tetragonal MoCoNi₂Si₅ in I4̄m2, Re_Mo, substitution level 1/5 | AM05 | density of states N(E) averaged over approximately EF ± 0.4 eV: 0.469 states/eV per atom
tetragonal Rh₈Al₇Sb in I4/mmm, close dopant pair | HSEsol | density of states N(E) averaged over approximately EF ± 0.4 eV: 0.246 states/eV per atom
hexagonal Ti₆CoSb₂ in P6̄2m, neutral V_Sb, supercell of 27 atoms | r²SCAN+rVV10 | density of states N(E) averaged over approximately EF ± 0.4 eV: 1.072 states/eV per atom
tetragonal Ca₂Au₃InAl₄ in P4̄m2, neutral Nᵢ, supercell of 30 atoms | DFT-HSE06 | density of states N(E) averaged over approximately EF ± 0.4 eV: 0.341 states/eV per atom
tetragonal ScTi₂InC in P4/mmm, neutral V_In, supercell of 30 atoms | DFT-HSE06 | density of states N(E) averaged over approximately EF ± 0.4 eV: 0.581 states/eV per atom
La6IrTe2 in P31m, P substituting for Te, 1 in 6 | DFT-PBEsol | density of states N(E) averaged over approximately EF ± 0.4 eV: 1.002 states/eV per atom
Sn2GeTe2Se2 in C2/m | AM05 | density of states N(E) averaged over approximately EF ± 0.4 eV: 0.381 states/eV per atom
tetragonal TiCoSi in P4/nmm | DFT-PBEsol | density of states N(E) averaged over approximately EF ± 0.4 eV: 0.741 states/eV per atom